r²SCAN+rVV10 run on cubic ZrVMn4 in F-43m, No. 216, neutral antisite vanadium on the Zr sublattice, 24-site supercell, all Δμ = 0 relative to the elemental phases (remark: doubtful) finished: defect formation energy = 0.68 eV
PBEsol+SOC run on EuGa2Al2 in I4/mmm finished: density of states within about 0.4 eV of the Fermi level = 0.889 states/eV per atom, largest spin moment on one atom = 6.493 μB, largest orbital moment on one atom, in size = 0.276 μB
DFT-LDA run on Sn3Te in P4/mmm, Pb substituting for Sn (next to 4 Sn and 2 Te), 1 in 24 finished: density of states within about 0.4 eV of the Fermi level = 0.451 states/eV per atom
DFT (PBEsol) run on cubic Ba2CaSeO6(110) surface in Fm-3m, No. 225, 5.8 Å thick layer finished: ionization potential = 4.80 eV
MACE-MPA-0 (machine-learned potential) run on Pt2OCl2 in I41/amd finished: elastic constant C11 = 77.64 GPa, elastic constant C12 = 15.46 GPa, elastic constant C13 = 25.07 GPa, elastic constant C33 = 34.65 GPa, elastic constant C44 = -1.72 GPa, highest zone-centre vibration of the computed cell = 324.3 cm⁻¹
r2SCAN meta-GGA run on orthorhombic BaCo2Ga5(100) surface in Immm, No. 71, 6.1 Å thick layer finished: surface energy = 1.09 J/m²
r2SCAN meta-GGA run on monoclinic ordered Mg0.125Zn0.875O in C2, No. 5, neutral vacant Zn site (site 2 of 4), 32 atoms per supercell finished: mean outward shift of the defect site's first shell of neighbours = 0.203 Å, largest shift of a host atom = 0.234 Å
DFT (PBEsol) run on YHfP2, (11-20)-oriented film, around 8 Å in thickness, indices relative to the ordered structure's axes, outermost Y exchanged for Er finished: net moment = 0.30 μB per atom